Si vacancy near the interface of SiO2 on Si(001) under 1.5% biaxial tension, 2.1 Å into the Si from interface 1, at a site bonded to 4 Si / TASK (remark: one site in one model; the defect moves or rebonds away from this site; includes a wider rearrangement of the stack; a lower state of another sort isn't counted; the same calculation in HSE06 missed its lab check) / effective correlation energy U (negative for negative-U behavior), charge state 0 0.70 eV / effective correlation energy U (negative for negative-U behavior), charge state -1 0.47 eV
O_i in a-In2O3, at a site where it rests at charge 0 as a peroxide ion, with O bonded to In at 2.13 Å, In at 2.21 Å, and O bonded to In at 2.18 Å, In at 2.28 Å / HSE (remark: a learned potential made the glass; not checked against measurements, and a related check on crystals missed; a single hole may be bound too weakly; one site in one model) / effective electron–electron correlation energy U -0.96 eV
interstitial O in amorphous Ga2O3, at a site where it rests at charge 0 as a peroxide ion, with O bonded to Ga at 1.93 Å, Ga at 1.96 Å, and O bonded to Ga at 2.03 Å, Ga at 2.12 Å / HISS (remark: a learned potential made the glass; not checked against measurements, and a related check on crystals missed; a single hole may be bound too weakly; one site in one model; a lower form of another sort isn't counted) / effective electron–electron correlation energy U -1.23 eV
interstitial H near the Si(001)/Si4O5N2 interface, 0.5 Å into the Si from interface 2, bonded to 1 N at charge +1, bonded to 1 Si at charge -1 / TASK (remark: one site in one model; its depth differs with its charge; the same calculation in HSE06 missed its lab check) / effective correlation energy U (negative for negative-U behavior), charge state 0 -0.30 eV
H interstitial near SiO2 on polar-face 4H-SiC, 0.6 Å into the amorphous SiO2 from interface 1, the Si face, (0001), of 4H-SiC against SiO2, bonded to 1 Si at charge +1, bonded to 1 Si at charge -1 / HSE (remark: one site in one model; this method missed its lab check) / effective correlation energy U (negative for negative-U behavior), charge state 0 0.87 eV
nitrogen incorporated in place of oxygen in an amorphous In-Ga-O network (In-to-Ga ratio of 3 to 1), at an O site originally bonded to In at 2.15 Å, In at 2.16 Å, In at 2.17 Å, In at 2.21 Å / HSE (remark: a learned potential made the glass; not checked against measurements, and a related check on crystals missed; a single hole may be bound too weakly; one site in one model; includes a lasting rearrangement of the glass) / effective electron–electron correlation energy U -0.30 eV
O-site N dopant in low-density a-InGaZnO4 (5.53 g/cc), mean over sites / HISS (remark: a learned potential made the glass; not checked against measurements, and a related check on crystals missed; a single hole may be bound too weakly) / effective electron–electron correlation energy U 0.25 eV
O_i near the a-SiO2/a-InGaZnO4 interface, 1.1 Å into the amorphous InGaZnO4 from interface 2, bonded to 3 In at charge +2, bonded to 1 Ga + 2 Zn at charge -2 / r²SCAN (remark: one site in one model; the defect moves or rebonds away from this site; not converged with the cell's size; the same calculation in HSE06 missed its lab check) / effective correlation energy U (negative for negative-U behavior), charge state -1 -0.17 eV
missing silicon atom near the interface of pseudomorphic Si0.5Ge0.5 on Si(001), 0.7 Å into the Si from interface 1, at a site bonded to 1 Ge + 3 Si / HSE (remark: one site in one model; a nearby site is lower; a lower state of another sort isn't counted; this method missed its lab check) / effective correlation energy U (negative for negative-U behavior), charge state +1 0.10 eV
N on O's site in amorphous Ga-Zn oxide (Ga:Zn = 5:1), at an O site originally bonded to Ga at 1.84 Å, Ga at 1.86 Å, Zn at 2.03 Å / HSE06 (relaxed in HSE06) (remark: a learned potential made the glass; not checked against measurements, and a related check on crystals missed; one site in one model) / effective electron–electron correlation energy U 0.11 eV
silicon dangling bond back-bonded to three silicon atoms near the interface of HfSiO4 with Si(001), 0.6 Å into the Si from interface 2, the lower (001) face of Si against HfSiO4 / r²SCAN (remark: one site in one model; the same calculation in HSE06 failed its lab check) / effective correlation energy U (negative for negative-U behavior), charge state 0 0.78 eV
nitrogen incorporated in place of oxygen in an amorphous In-Zn-O network (In-to-Zn ratio of 1 to 5), mean over sites / r²SCAN (remark: a learned potential made the glass; not checked against measurements, and a related check on crystals missed; a single hole may be bound too weakly) / effective electron–electron correlation energy U 0.18 eV
nitrogen incorporated in place of oxygen in an amorphous In-Ga-O network (In-to-Ga ratio of 1 to 2), mean over 3 sites with 3 Ga around the replaced O / HSE (remark: a learned potential made the glass; not checked against measurements, and a related check on crystals missed; a single hole may be bound too weakly) / effective electron–electron correlation energy U 0.05 eV
nitrogen incorporated in place of oxygen in an amorphous In-Ga-O network (In-to-Ga ratio of 2 to 1), at an O site originally bonded to Ga at 1.86 Å, Ga at 1.94 Å, In at 2.26 Å / HISS (remark: a learned potential made the glass; not checked against measurements, and a related check on crystals missed; a single hole may be bound too weakly; one site in one model) / effective electron–electron correlation energy U -0.77 eV
H_i near the a-HfO2/a-Al2O3 interface, 1.4 Å into the amorphous Al2O3 from interface 2, bonded to 1 O at charge +1, bonded to 2 Hf at charge -1 / HISS (remark: one site in one model; the H stays a proton, with its electrons on the stack's own atoms; not converged with the cell's size; its depth differs with its charge; the same calculation in HSE06 missed its lab check) / effective correlation energy U (negative for negative-U behavior), charge state 0 -2.76 eV
near-interface O vacancy in SiO2/GaN(1-100), 0.7 Å into the amorphous SiO2 from interface 2, at a site bonded to 1 Ga + 1 Si / HISS (remark: one site in one model; not converged with the cell's size; the same calculation in HSE06 missed its lab check) / effective correlation energy U (negative for negative-U behavior), charge state +1 -0.81 eV
an interstitial O2 molecule in amorphous In-Ga-Zn oxide (In:Ga:Zn = 4:1:1), at a site beside a void where it rests at charge 0 as a triplet O2 molecule, with O bonded to no metal, and O bonded to no metal / HSE (remark: a learned potential made the glass; not checked against measurements, and a related check on crystals missed; one site in one model) / effective electron–electron correlation energy U 0.73 eV
N_O defect in a-In-Ga-Zn-O with a cation ratio of In:Ga:Zn = 3:2:1, at an O site originally bonded to In at 2.08 Å, In at 2.13 Å, In at 2.27 Å / HISS (remark: a learned potential made the glass; not checked against measurements, and a related check on crystals missed; a single hole may be bound too weakly; one site in one model) / effective electron–electron correlation energy U -0.29 eV
intact O2 molecule in the interstitial space of amorphous In–Ga–Zn oxide (In/Ga/Zn = 1/2/1), at a site beside a void where it rests at charge 0 as a triplet O2 molecule, with O bonded to no metal, and O bonded to Zn at 2.46 Å / HSE06 (relaxed in HSE06) (remark: a learned potential made the glass; not checked against measurements, and a related check on crystals missed; one site in one model) / effective electron–electron correlation energy U -0.04 eV
an O vacancy near the interface of amorphous Al2O3 on amorphous InGa3Zn2O8, 0.7 Å into the amorphous Al2O3 from interface 1, at a site bonded to 3 Al / HSE (remark: one site in one model; a lower structure may be missing; this method missed its lab check) / effective correlation energy U (negative for negative-U behavior), charge state +1 -1.22 eV
O vacancy near the interface of monoclinic-phase HfO2(001) on an amorphous SiO2 layer, 3.5 Å into the monoclinic HfO2 from interface 2, at a site bonded to 3 Hf / HSE (remark: one site in one model; this method missed its lab check) / effective correlation energy U (negative for negative-U behavior), charge state -1 0.06 eV
interstitial O in amorphous In-Ga-Zn oxide (In:Ga:Zn = 5:1:3), at a site where it rests at charge 0 as a peroxide ion, with O bonded to In at 2.17 Å, In at 2.21 Å, and O bonded to Zn at 2.00 Å, Zn at 2.07 Å, Zn at 2.19 Å / HISS (remark: a learned potential made the glass; not checked against measurements, and a related check on crystals missed; a single hole may be bound too weakly; one site in one model) / effective electron–electron correlation energy U -0.26 eV
a-In-Zn-O (In:Zn = 1:3) containing an O_i defect, at a site where it rests at charge 0 as a peroxide ion, with O bonded to Zn at 1.99 Å, In at 2.20 Å, In at 2.52 Å, and O bonded to Zn at 1.95 Å, In at 2.14 Å / DD-PBE0 (remark: a learned potential made the glass; not checked against measurements, and a related check on crystals missed; a single hole may be bound too weakly; one site in one model) / effective electron–electron correlation energy U -0.52 eV
interstitial O in amorphous In-Ga-Zn oxide (In:Ga:Zn = 1:1:2), at a site where it rests at charge 0 as a peroxide ion, with O bonded to Ga at 1.89 Å, Ga at 1.97 Å, and O bonded to Zn at 2.10 Å, In at 2.14 Å / HSE06 (relaxed in HSE06) (remark: a learned potential made the glass; not checked against measurements, and a related check on crystals missed; one site in one model; includes a lasting rearrangement of the glass) / effective electron–electron correlation energy U -0.68 eV
nitrogen incorporated in place of oxygen in an amorphous Ga-Zn-O network (Ga-to-Zn ratio of 1 to 2), at an O site originally bonded to Ga at 1.87 Å, Zn at 1.99 Å, Zn at 2.20 Å, Zn at 2.21 Å / HISS (remark: a learned potential made the glass; not checked against measurements, and a related check on crystals missed; a single hole may be bound too weakly; one site in one model) / effective electron–electron correlation energy U 0.87 eV
interstitial O in amorphous In-Ga-Zn oxide (In:Ga:Zn = 3:1:2), at a site where it rests at charge 0 as a peroxide ion, with O bonded to Ga at 1.92 Å, Zn at 1.98 Å, and O bonded to Ga at 2.02 Å, Ga at 2.09 Å / r²SCAN (remark: a learned potential made the glass; not checked against measurements, and a related check on crystals missed; a single hole may be bound too weakly; one site in one model) / effective electron–electron correlation energy U -0.68 eV
an N vacancy near the interface of Si3N4 on Si(111), 3.6 Å into the amorphous Si3N4 from interface 2, at a site bonded to 3 Si / HISS (remark: one site in one model; includes a wider rearrangement of the stack; the carrier is trapped on other atoms nearby; its rebonding leaves an atom further out short of a bond; not converged with the cell's size; the same calculation in HSE06 missed its lab check) / effective correlation energy U (negative for negative-U behavior), charge state +2 -0.11 eV / effective correlation energy U (negative for negative-U behavior), charge state +1 1.65 eV / effective correlation energy U (negative for negative-U behavior), charge state 0 -0.38 eV
intact O2 molecule in the interstitial space of amorphous In–Ga–Zn oxide (In/Ga/Zn = 1/3/2), mean over sites beside voids / HSE06 (relaxed in HSE06) (remark: a learned potential made the glass; not checked against measurements, and a related check on crystals missed) / effective electron–electron correlation energy U 0.12 eV
interstitial O in a non-crystalline In-Ga-Zn mixed oxide (In:Ga:Zn = 5:1:6 by moles of metal), at a site where it rests at charge 0 as a peroxide ion, with O bonded to Zn at 2.00 Å, In at 2.18 Å, and O bonded to Zn at 2.05 Å, In at 2.20 Å, In at 2.34 Å / HSE06 (relaxed in HSE06) (remark: a learned potential made the glass; not checked against measurements, and a related check on crystals missed; one site in one model; includes a lasting rearrangement of the glass) / effective electron–electron correlation energy U -0.66 eV
N vacancy near the interface of SiO2 on Si3N4, 5.0 Å into the amorphous Si3N4 from interface 2, at a site bonded to 3 Si / TASK (remark: one site in one model; the same calculation in HSE06 missed its lab check) / effective correlation energy U (negative for negative-U behavior), charge state 0 -1.21 eV
intact O2 molecule in the interstitial space of amorphous In–Ga–Zn oxide (In/Ga/Zn = 4/2/3), at a site beside a void where it rests at charge 0 as a triplet O2 molecule, with O bonded to no metal, and O bonded to In at 2.59 Å / DD-PBE0 (remark: a learned potential made the glass; not checked against measurements, and a related check on crystals missed; one site in one model; includes a lasting rearrangement of the glass) / effective electron–electron correlation energy U 0.55 eV
an interstitial O2 molecule in amorphous In-Zn oxide (In:Zn = 1:2), mean over sites beside voids / HSE (remark: a learned potential made the glass; not checked against measurements, and a related check on crystals missed) / effective electron–electron correlation energy U 0.41 eV